Within DFT (PBEsol), neutral Na_i in sodium hexafluorotitanate (Na2TiF6) (space group P-31m, #162) (27-atom cell, from the pure elements) is found to have an energy of formation of -0.87 eV.
A neutral Ir-on-Mg antisite (site 1 of 3) in CaMg4Ir (space group Pmma) (24-atom cell, from the pure elements) was studied in r2SCAN meta-GGA, where its energy of formation equals 0.43 eV.
Within HSE06 hybrid DFT, neutral V_Ag in SnAg2Au (space group P4/mmm, #123) (32-atom cell, from the pure elements) (remark: doubtful: it includes the strain energy of another functional's geometry) is found to have an energy of formation of 0.40 eV.
Neutral V_Pb in Pb2MgS2Se (space group I4/mmm, #139) (30-atom cell, from the pure elements) was studied in optB86b-vdW (remark: doubtful: it includes the strain energy of another functional's geometry), where its energy of formation equals 2.51 eV.
Within HSE06 hybrid DFT, neutral V_Ge (5-fold site) in Cu4AgLa2Ge3 (space group P-4m2, #115) (30-atom cell, from the pure elements) (remark: doubtful: it includes the strain energy of another functional's geometry) is found to have an energy of formation of 1.58 eV.
Within r2SCAN meta-GGA, neutral V_In in Ga3InAs4 (space group P3m1, #156) (32-atom cell, from the pure elements) (remark: doubtful) is found to have an energy of formation of 2.99 eV.
Neutral V_Se (3-fold site) in a sheet of Bi2SSe2 (35-atom cell, from the pure elements) was studied in r2SCAN meta-GGA, where its energy of formation equals 1.75 eV.
Neutral V_In (site 3 of 3) in Al2In5Sb7 (space group P1, #1) (42-atom cell, from the pure elements) was studied in AM05 (remark: doubtful: it includes the strain energy of another functional's geometry), where its energy of formation equals 2.45 eV.
Within HSE06 hybrid DFT, neutral Pb_S (site 4 of 4) in SnPbS2 (space group C2/m, #12) (48-atom cell, from the pure elements) (remark: doubtful: it includes the strain energy of another functional's geometry) is found to have an energy of formation of 2.49 eV.
Within WC, a neutral Se vacancy in a sheet of In2SeS (32-atom cell, from the pure elements) (remark: doubtful: it includes the strain energy of another functional's geometry) is found to have an energy of formation of 2.22 eV.
Within PET-OMat-S (machine-learned potential), a neutral P vacancy (site 1 of 4) in In6P4AsSb (space group C2) (36-atom cell, from the pure elements) is found to have an energy of formation of 2.08 eV.
Within r2SCAN meta-GGA, neutral V_N (site 1 of 2) in TaYN2O (space group Pmc21, #26) (40-atom cell, from the pure elements) is found to have an energy of formation of 3.65 eV.